DFT results

Within PET-OMat-S (machine-learned potential), BiMgSc (P4/nmm, no. 129) is found to have a formation energy per atom of -0.37 eV per atom.